| Formula | Symmetry | Case | Method | Result | measured |
|---|---|---|---|---|---|
| 6H-SiC | P6₃mc | biaxially strained by +2% in the (0001) plane, cell otherwise fixed | HSE06@PBE | computed E_g (direct) 4.144 eV | unstrained SiC (3C, F-43m): smallest direct gap = 6.0 eV (298 K) |
| KIF₂ | R3̄m | - | SevenNet-0 (machine-learned potential) | elastic stiffness constant C11 9.63 GPa; elastic stiffness constant C12 22.15 GPa; elastic stiffness constant C13 17.44 GPa; elastic stiffness constant C33 99.69 GPa; elastic stiffness constant C44 2.27 GPa | - |
| ZnCuO₂ | P3m1 | - | PBEsol | D_calc 5.829 g/cm^3; average nearest-neighbor distance 1.936 angstrom; a-axis lattice constant 3.176 angstrom; unit-cell parameter c 5.248 angstrom; mean bond length between the Cu site and its 4 nearest neighbours 1.950 angstrom | - |
| CdZn3Te4 | P3m1 | - | PBE | a-axis lattice constant 4.421 angstrom; unit-cell parameter c 14.61 angstrom; D_calc 5.498 g/cm^3; average nearest-neighbor distance 2.693 angstrom; shortest Cd–neighbor distance in the first coordination shell 2.796 angstrom; longest Cd–neighbour distance in the first coordination sphere 2.838 angstrom | - |